low-cristobalite SiO$_{2}$(101) (single-silanol coverage: 4.9 nm⁻²), band of the O-H stretch of OH bonded to Si (one mode per cell) at the reacting site before the step Hf-O-H* + TiCl4 → Hf-O-TiCl3* + HCl (earlier: HfCl4 binds at O-H and loses Cl as HCl, then H2O replaces the grafted group's Cl with OH, releasing HCl (three times)), 1.6 nm² cell by rev-vdW-DF2 => average length of the stretching bonds 0.974 Å